| crystal | symmetry | system | theory | result |
|---|---|---|---|---|
| potassium trifluorostannate(II) | No. 148 | - | SevenNet-0 (machine-learned potential) | lowest zone-centre optic mode frequency (negative when imaginary) 84.68 cm⁻¹ |
| NaO2Br | P21/c | (010) surface, 5.7 Å film | r2SCAN | surface energy per unit area 0.20 J/m^2 |